DFT results

compound & space group & system & method & remark & work function [eV] & observed \\
\hline
GaIn2Zr(100) surface & I4/mmm, no. 139 & d_slab = 6.1 Å & r2SCAN & - & 4.2 & - \\
Co2AuSn4 & R-3m & (0001) surface, 9.0 Å film & SCAN+rVV10 & - & 4.3 & - \\
Fe3AlGe & R-3m & (10-11) surface, 4.2 Å film & HSE06 & doubtful & 4.4 & - \\
W2La3N6(101) surface & I4/mmm, no. 139 & d_slab = 3.9 Å & r²SCAN+SOC & - & 2.2 & - \\
W2O3I4 & C2/m, no. 12 & nanosheet, 2 layers thick & rVV10 & - & 4.8 & - \\
alpha-Ti(10-11) surface & P63/mmc, no. 194 & d_slab = 19.8 Å & LDA & - & 4.2 & Ti (P63/mmc): work function 4.14 eV (mean of literature values, contact potential) \\
Rh5Hf4Sc(110) surface & P4/mmm, no. 123 & d_slab = 4.6 Å & r2SCAN & - & 3.9 & - \\
Al5CuCo2Ru2(110) surface & P4/mmm, no. 123 & d_slab = 4.2 Å & HSE06 & doubtful & 4.6 & - \\
Rh2CoSb & I4/mmm & (100) surface, 5.9 Å film & LDA & - & 4.7 & - \\
Au2RhSc(100) surface & I-4m2, no. 119 & d_slab = 8.1 Å & HSE06 & - & 4.1 & - \\
La4SrSe5(110) surface & I4/mmm, no. 139 & d_slab = 12.1 Å & BEEF-vdW & - & 2.6 & - \\
Ta4Mo3 & R3m & (11-20) surface, 11.3 Å film & r2SCAN & - & 4.7 & - \\